formula, case, functional, ionization energy [eV]
yttrium oxybromide, "isolated sheet, lattice fixed to that of SbOBr", DFT (PBEsol), 7.2